{"compound": "CuGaGe2P4", "space_group": "#121", "method": "r2SCAN+rVV10", "compression modulus [GPa]": 94}